Calculated properties

According to MS2, a neutral N vacancy (site 2 of 3) in Hf4TiN5 (R-3m) (30-atom cell, from the pure elements) (remark: doubtful: it includes the strain energy of another functional's geometry) has a formation energy E_f of 3.5 eV.
According to DFT (PBE), a neutral Si-site vacancy (site 4 of 5) in Ge₇Si₅ (Cm) (36-atom cell, Si-rich) (remark: doubtful: it includes the strain energy of another functional's geometry) has a formation energy E_f of 2.2 eV.
According to PET-MAD-S 1.6 (machine-learned potential), a neutral Pt vacancy in PtNiAl3 (Cm) (under -0.5% of biaxial strain in the (11-20) plane, 30-atom cell, from the pure elements) has a formation energy E_f of 3.1 eV.
According to DFT (PBE), a neutral In-on-Tl antisite defect (site 2 of 2) in TlInN₂ (P3m1) (32-atom cell, from the pure elements) (remark: doubtful: it includes the strain energy of another functional's geometry) has a formation energy E_f of -1.9 eV.
At the DFT (PBEsol) level, a neutral C-site vacancy in Si₂CGe (R3m) (28-atom cell, from the pure elements) shows a formation energy E_f of -1.5 eV.
At the DFT (r2SCAN) level, a neutral Mg-site vacancy (site 3 of 4) in Mg₄CdSe₅ (Cm) (30-atom cell, from the pure elements) shows a formation energy E_f of 5.7 eV.
According to optB88-vdW, a neutral Pt-site vacancy in PtSTe (P3m1) (27-atom cell, from the pure elements) (remark: doubtful: it includes the strain energy of another functional's geometry) has a formation energy E_f of 1.6 eV.
According to DFT (PBEsol), a neutral Be-on-Au antisite in AuBe (P213) (32-atom cell, Be-rich) has a formation energy E_f of 0.3 eV.
According to vdW-DF-cx, a neutral In interstitial in indium metal (R3̄m) (27-atom cell, from the pure elements) (remark: doubtful: it includes the strain energy of another functional's geometry) has a formation energy E_f of 0.7 eV.
According to SevenNet-0 (machine-learned potential), a neutral Si interstitial in WSiC₂ (P6₃mc) (32-atom cell, from the pure elements) has a formation energy E_f of 1.7 eV.
At the PBEsol+D3(BJ) level, a neutral Mg interstitial in MgCd₄ZnSe₆ (Cm) (36-atom cell, from the pure elements) (remark: doubtful: it includes the strain energy of another functional's geometry) shows a formation energy E_f of 0.1 eV.
According to MACE-MPA-0+D3(BJ) (machine-learned potential), a neutral Hf vacancy (site 1 of 2) in Hf3Zr2Se10 (P-3m1) (45-atom cell, from the pure elements) has a formation energy E_f of 7.3 eV.
According to DFT (PBEsol), a neutral Ge-site vacancy (site 2 of 2) in Ge₃Si₃N₈ (C2) (28-atom cell, from the pure elements) has a formation energy E_f of 8.5 eV.
According to SevenNet-0+D3(BJ) (machine-learned potential), a neutral N vacancy (next to 1 Ge and 2 Si) in GeSi5N8 (I-4) (28-atom cell, from the pure elements) has a formation energy E_f of 3.9 eV.
According to SevenNet-l3i5 (machine-learned potential), a neutral O-site vacancy (site 5 of 6) in Hf₃ZrO₈ (Pmm2) (24-atom cell, from the pure elements) has a formation energy E_f of 5.9 eV.
According to DFT (PBEsol), a neutral O interstitial in TiGeO₄ (P4̄2₁m) (24-atom cell, from the pure elements) (remark: doubtful: it includes the strain energy of another functional's geometry) has a formation energy E_f of 1.8 eV.